First-principles data

With r²SCAN, we obtain for a (11-20) slab of Y4C2Te (space group R-3m) (9.2 Å film) a N(E) within ~0.2 eV of E_F of 0.399 states/eV per atom.
Calculations on a (100) slab of MgMnPd6 (space group I4mm) (7.8 Å film) with AM05 yield a N(E) within ~0.2 eV of E_F of 0.870 states/eV per atom, a near-E_F spin polarization of 2.91 % and a maximum local spin moment of 4.065 Bohr magnetons.
Calculations on a (110) film of ThSe (about 10 Å thick) with PBEsol yield a N(E) within ~0.2 eV of E_F of 1.287 states/eV per atom.
With r2SCAN+SOC, we obtain for the (100) surface of YPd2Ge2 (space group I4/mmm) (6.3 Å film) a N(E) within ~0.2 eV of E_F of 0.755 states/eV per atom.
Calculations on a (001) slab of Sr3Ca4 (space group I4/mmm) (15.1 Å film) with r²SCAN yield a N(E) within ~0.2 eV of E_F of 1.553 states/eV per atom.
Calculations on Mn2ZnC (space group P6_3/mmc) with HSE06 yield a N(E) within ~0.2 eV of E_F of 0.315 states/eV per atom, a near-E_F spin polarization of -9.31 % and a maximum local spin moment of 2.977 Bohr magnetons.
With r²SCAN, we obtain for a (11-20) slab of Pt2Zn4AlSi (space group P-6m2) (8.4 Å film) a N(E) within ~0.2 eV of E_F of 0.213 states/eV per atom.
Calculations on a (100) slab of BaZn2Bi2 (space group I4/mmm) (7.5 Å film) with SOGGA (remark: doubtful) yield a N(E) within ~0.2 eV of E_F of 0.331 states/eV per atom.